Computed values

With r2SCAN+rVV10, we obtain for pyrochlore lanthanum stannate a volume of 13.9 Å³/atom.